At the TM level, C₁₂H₁₆NiO₂Se₈ (P-1, No. 2) (remark: doubtful) shows a directional harmonic mean hole mass ⟨1/mh*⟩⁻¹ of 2.100 m0. At the EAM (force field) level, FePtNi₃ (Cmcm, No. 63) shows a Voigt–Reuss–Hill shear modulus of 59.36 GPa, a VRH-averaged elastic modulus E of 160.4 GPa, a Voigt-Reuss-Hill Poisson ratio ν_VRH of 0.351, a longitudinal acoustic velocity (polycrystalline average) of 4.580 km/s, a shear sound speed (polycrystalline) of 2.196 km/s and a Debye temperature from elastic wave velocities of 325.5 K. According to HSE06, Sc2Cu2Al2InSn (Cmmm) (remark: without LO-TO splitting) has a top zone-centre optical mode of 307 1/cm. At the r2SCAN level, LiFeBr₂I₂ (C2, No. 5) ((001) in-plane biaxial strain of +1.5%) shows a max. atomic spin moment ms of 3.804 Bohr magnetons, a ΔE vs. the undeformed cell of 0.747 meV per atom and a mean in-plane stress (negative in compression) of 0.212 GPa. According to PBEsol, Pt3Pd2In (Fddd) (-1% biaxial strain in the (001) plane) has a theoretical band gap of 0.00 eV. At the r2SCAN level, Mo₂FeGaN (P4/mmm, No. 123) shows an E_f of -0.16 eV atom⁻¹. At the PBEsol level, ZnTiF6 (Fm-3m) (at 4 GPa) shows a mean atomic volume of 14.1 Å³ per atom. According to HSE12s, TaMo2Se2Te4 (P3m1) has an average DOS within approximately ±0.2 eV of the Fermi level of 0.373 states/eV per atom. According to MS0, Y₂Co₃RuGe₄ (P-4m2, No. 115) has an E_f of -0.70 eV atom⁻¹. At the PBEsol+SOC level, Pt3Ni4Si (P4/mmm) (at 9 GPa) shows an average DOS within approximately ±0.2 eV of the Fermi level of 1.052 states/eV per atom, a max. atomic spin moment ms of 0.456 Bohr magnetons and a maximum absolute site-resolved orbital moment m_orb of 0.054 Bohr magnetons. At the HSE06 level, Hf₂OsPdP₂ (P-4m2, No. 115) shows a theoretical Eg (direct) of 1.109 eV. According to PET-OMat-S (machine-learned potential), ScVMo₄ (C2/m, No. 12) has an E_f of 0.03 eV atom⁻¹. At the GW (G0W0@r2SCAN) level, ordered AlP₀.₈₇₅As₀.₁₂₅ (Fmm2, No. 42) shows a theoretical Eg (direct) of 2.386 eV. According to PET-OMat-S+D3(BJ) (machine-learned potential), C₅H₁₂Cl₂N₄OZn (P-1, No. 2) (external pressure of 3 GPa) (remark: without LO-TO splitting) has a top zone-centre optical mode of 3487 1/cm. According to HSE06, IrRh₆Zn (P4/mmm, No. 123) has a compression modulus of 270 GPa. According to r2SCAN, Ti₄Rh₄Sb₃As (P-43m, No. 215) has a mean atomic volume of 18.4 Å³ per atom.